First-principles data

Formula & Space group & Functional & Theoretical onset above band gap [eV] & Onset of direct absorption at 10 per μm [eV] & Direct absorption at 589 nm [per μm] & Efficiency of an ideal solar cell 0.5 μm thick by direct absorption [%] \\
\hline
BiGaAlSe$_{4}$ & P4/nnc, #126 & r2SCAN shifted to the HSE06 gap with spin–orbit coupling & 0.19 & 2.34 & 0.00 & 15.0 \\
CsKFe4S6 & Amm2 & r2SCAN shifted to the HSE06 gap & 0.05 & 2.58 & 0.00 & 12.4 \\
RbCeS$_{2}$Cl & P2$_{1}$/m, #11 & r2SCAN+rVV10 shifted to the HSE06 gap & 0.31 & 2.67 & 0.00 & 10.0 \\
monoclinic TlGaSe2 & C2/c & r2SCAN+rVV10 shifted to the HSE06 gap & 0.43 & 3.03 & 0.71 & 15.2 \\
Sr$_{5}$Fe$_{4}$WO$_{15}$ & C2/m, #12 & r2SCAN+U shifted to the HSE06 gap & 0.11 & 0.91 & 19 & 18.9 \\
C24H20Br2O6 & P-1 & r2SCAN+rVV10 shifted to the HSE06 gap & 0.16 & 2.80 & 0.00 & 7.8 \\
BiF$_{4}$ & I4/mmm, #139 & r2SCAN+rVV10 shifted to the HSE06 gap & 0.44 & 2.83 & 0.00 & 5.8 \\
NiTcBr$_{6}$ & P$\bar{3}$1m, #162 & r2SCAN+U+rVV10 shifted to the HSE06 gap & 0.19 & 2.84 & 0.00 & 9.6 \\
RaPdO$_{2}$ & Cmcm, #63 & r2SCAN shifted to the HSE06 gap & 0.35 & 3.88 & 0.00 & 8.9 \\
Bi$_{2}$InRhO$_{6}$ & P2$_{1}$/c, #14 & r2SCAN shifted to the HSE06 gap & 0.06 & 2.80 & 0.00 & 16.0 \\
Li$_{8}$As$_{2}$Se & Immm, #71 & r2SCAN shifted to the HSE06 gap & 0.71 & 3.48 & 0.053 & 8.9 \\
BaPdIrO$_{6}$ & P312, #149 & r2SCAN shifted to the HSE06 gap & 0.13 & 2.38 & 0.64 & 19.4 \\
La$_{4}$O$_{4}$Se$_{3}$ & Amm2, #38 & r2SCAN shifted to the HSE06 gap & 0.04 & 2.35 & 0.00 & 16.4 \\
TlCuCoCl6 & P1 & r2SCAN+U+rVV10 shifted to the HSE06 gap & 0.07 & 1.48 & 13 & 31.5 \\
Cu4SiP8 & I41/a & r2SCAN shifted to the HSE06 gap & 0.20 & 2.42 & 0.66 & 17.9 \\
Cu2CdGeSe2S2 & C2 & r2SCAN shifted to the HSE06 gap & 0.04 & 2.20 & 8.7 & 31.8 \\